Calculated properties

Within DFT-HSE06, Zr₈CuNiGa₂ (#89) is found to have an enthalpy of formation of -0.31 eV per atom.
MgSc2Ni (P4/mmm) was studied in PET-OMat-S (machine-learned potential), where its enthalpy of formation equals -0.28 eV per atom.
Within BEEF-vdW, TaW4S9Te (R3m) (remark: doubtful: it includes the strain energy of another functional's geometry) is found to have an enthalpy of formation of -0.76 eV per atom.
Within DFT-PBEsol, LaGaSe2 (Cm) is found to have an enthalpy of formation of -1.42 eV per atom.
ScPtPdCu (#47) was studied in DFT-PBEsol, where its enthalpy of formation equals -0.81 eV per atom.
Ca₂MgSi₂Se₇ (#113) was studied in DFT-r2SCAN, where its enthalpy of formation equals -1.23 eV per atom.
Ta₅Mo₃ (#123) was studied in DFT-HSE06, where its enthalpy of formation equals -0.19 eV per atom.
Within r2SCAN+D3(BJ), BClBrI (#11) is found to have an enthalpy of formation of -0.75 eV per atom.
Within BEEF-vdW, Sc₅Rh₄Pd (#123) (remark: doubtful: it includes the strain energy of another functional's geometry) is found to have an enthalpy of formation of -0.99 eV per atom.
AuCu₄Mg₃Zn (#42) was studied in r2SCAN+SOC (remark: doubtful: it includes the strain energy of another functional's geometry), where its enthalpy of formation equals -0.12 eV per atom.
Au₂SiSe₃ (#36) was studied in DFT-HSE06 (remark: doubtful: it relaxed to a cell whose proportions differ from the given one's by over 8%), where its enthalpy of formation equals -0.28 eV per atom.
ordered Ta₀.₇₅Nb₀.₂₅Al₃ (#229) was studied in DFT-HSE06 (remark: doubtful: it includes the strain energy of another functional's geometry), where its enthalpy of formation equals -0.22 eV per atom.
RuRhNiAg (Cmm2) was studied in PET-OMat-S (machine-learned potential), where its enthalpy of formation equals 0.37 eV per atom.
Within DFT-r2SCAN, Ni₅AuCu₄Bi₂ (#8) is found to have an enthalpy of formation of 0.20 eV per atom.
Within DFT-PBE, SmV₂Fe₅Co₅ (#44) is found to have an enthalpy of formation of -0.07 eV per atom.
C5H5Br3GaN (P21/c) was studied in DFT (LDA) (remark: doubtful: it includes the strain energy of another functional's geometry), where its enthalpy of formation equals -0.38 eV per atom.
Hf₂Sn (#140) was studied in OFR2 (remark: doubtful: it includes the strain energy of another functional's geometry), where its enthalpy of formation equals -0.31 eV per atom.
MgMnSn (#129) (spins ferromagnetic) was studied in DFT-r2SCAN (remark: doubtful: it includes the strain energy of another functional's geometry), where its enthalpy of formation equals -0.10 eV per atom.
Within MS2, cesium hexafluoroiodate(V) (#166) is found to have an enthalpy of formation of -1.93 eV per atom.
Within DFT-HSE06, Ca₂ZnSeO₆ (#148) is found to have an enthalpy of formation of -1.87 eV per atom.
lanthanum scandate (#13) was studied in DFT-r2SCAN (remark: doubtful: it includes the strain energy of another functional's geometry), where its enthalpy of formation equals -3.70 eV per atom.
ZrTi₅AlAs₂ (#38) was studied in DFT-HSE06, where its enthalpy of formation equals -0.69 eV per atom.
Ag₄Zn₂TiGeTe₈ (#5) was studied in AM05 (remark: doubtful: it includes the strain energy of another functional's geometry), where its enthalpy of formation equals -0.11 eV per atom.
Within MACE-MPA-0 (machine-learned potential), La₄InGaN₂ (#187) is found to have an enthalpy of formation of -0.87 eV per atom.